First-principles data

At the rev-vdW-DF2 level, PbSi2S (Cm) shows an atomic volume of 25 A^3/atom.
At the BLYP+SOC level, a 2D sheet of ZrSSe (remark: doubtful) shows an E_vac − E_CBM of 4.9 eV.